Calculated properties

NbZn₂ in Fd3̄m | DFT (r2SCAN) | magnetic moment: 0.00 μB/atom
CaAgVO₄ in Cmcm | r²SCAN+rVV10 | magnetic moment: 0.00 μB/atom
Sn₃Se₂S₄ in P3̄m1 | r²SCAN+rVV10 | magnetic moment: 0.00 μB/atom
CsNbO₃ in Amm2 | r²SCAN+rVV10 | magnetic moment: 0.00 μB/atom
CsKHfCl₆ in P4̄3m | DFT (r2SCAN) | magnetic moment: 0.00 μB/atom
NaSr₂As₂H in P3m1 | DFT (r2SCAN) | magnetic moment: 0.00 μB/atom
YSc2Rh in Pnma | DFT-PBEsol | magnetic moment: 0.00 μB/atom
GeAsH in P3m1 | DFT-PBEsol | magnetic moment: 0.00 μB/atom